When As₄In₈N₃Sb (P3m1, no. 156) is calculated with MACE-MPA-0 (machine-learned potential), the min. optical phonon freq. at Γ (imag. as negative) is 17.87 cm^-1.
When Br₆MnRu (C2/m, no. 12) (lattice fixed to that of CuRuBr₆) is calculated with PBEsol+DMFT, the maximum PM-phase persistent d-shell moment is 4.808 Bohr magnetons and the largest equal-time local magnetic moment of any d shell is 4.827 Bohr magnetons.
We ran GGA-PBEsol on CdCu₂GeTe₄ (I4̄, no. 82) (under biaxial strain of -4.5% in the (001) plane) and found that its mean atomic volume is 27.1 A^3/atom.
When GaZr (Cmcm, no. 63) is calculated with GGA-PBEsol, the formation energy from the elements is -0.69 eV per atom.
When CaF2 (Fm-3m) is calculated with mBJ, the electron effective mass m* is 3.34 m0.
We ran HSE on C₄Hf₂SiTi (P3m1, no. 156) (P3m1 ordering, 30% unlike pairs) and found that its E_rel (reference: P3m1 ordering, 20% unlike pairs) is -17.41 meV atom⁻¹.
When Hf₄Se₅Te₅Ti (P3m1, no. 156) (uniaxial [11̄00] strain of +0.75%) is calculated with rev-vdW-DF2, the electronic DOS in a window of about ±0.4 eV centered on the Fermi energy is 0.331 states/eV per atom, the E_strained − E_unstrained is 0.389 meV atom⁻¹ and the σ (uniaxial, tension positive) is 0.666 GPa.
We ran SevenNet-0 (machine-learned potential) on O₅Pb₂Sc₂ (P4/mmm, no. 123) (remark: without LO-TO splitting) and found that its highest-frequency Γ mode without LO–TO splitting is 683 cm^-1.